DFT results

| compound | symmetry | system | experiment | functional | remark | result |
|---|---|---|---|---|---|---|
| CdSnPAs | #160 | -2.4% [0001] uniaxial strain | - | DFT-PBE | - | N(E) within ~0.2 eV of EF 0.213 states/eV per atom; mean Fermi velocity ⟨vF⟩ 3.531 10⁵ m/s |
| SiPbN₂F₂ | #65 | under 7.5 GPa | - | DFT-PBE | doubtful | N(E) within ~0.2 eV of EF 0.529 states/eV per atom |
| ThTc2Si2 | I4/mmm | +1.6% biaxial strain in the (001) plane, other dimensions held | - | WC+SOC | - | N(E) within ~0.2 eV of EF 0.837 states/eV per atom |
| Ag3In2Sn | P4/mmm | +0.75% uniaxial strain along [100] | - | DFT (LDA) | - | N(E) within ~0.2 eV of EF 0.368 states/eV per atom; strain energy 0.141 meV atom⁻¹; σ_uniaxial (tensile > 0) 0.316 GPa |
| Si₄CSn₃ | #6 | +2.4% [100] uniaxial strain | - | TPSS | - | N(E) within ~0.2 eV of EF 0.226 states/eV per atom |
| TiMoAlC | #164 | under 2 GPa | - | DFT-PBEsol | - | N(E) within ~0.2 eV of EF 0.303 states/eV per atom |
| CeO | #225 | (111) biaxial strain, ε = -1.5% | - | DFT-PBEsol | doubtful | N(E) within ~0.2 eV of EF 1.213 states/eV per atom |
| Sr₂PdTeO₆ | #87 | in the unit cell of Sr₂NiTeO₆ | - | DFT-PBE | - | N(E) within ~0.2 eV of EF 0.180 states/eV per atom |
| ScTi₃C₄ | #65 | (010) biaxial strain, ε = -3% | - | DFT-PBEsol | - | N(E) within ~0.2 eV of EF 0.248 states/eV per atom; strain energy 36.90 meV atom⁻¹; mean in-plane stress (negative in compression) -19.88 GPa |
| CoFe | #65 | -3% biaxial strain in (001), no Poisson relaxation | unstrained CoFe (ordered CsCl type, Pm-3m): ordered moment = 3.05 μB (for Fe, approximate) | revPBE | - | N(E) within ~0.2 eV of EF 0.801 states/eV per atom; spin polarization near the Fermi level -61.52 %; largest local spin magnetic moment μ_spin 2.609 μB; strain energy 33.15 meV atom⁻¹; mean in-plane stress (negative in compression) -15.39 GPa |
| NbTi₃Si₂Ge₂ | #47 | - | - | DFT-PBE | - | N(E) within ~0.2 eV of EF 0.625 states/eV per atom; GH 50.99 GPa; Young's modulus E in the Hill approximation 135.2 GPa |
| BiRuTi₂O₆ | #146 | - | - | SCAN | - | N(E) within ~0.2 eV of EF 0.286 states/eV per atom |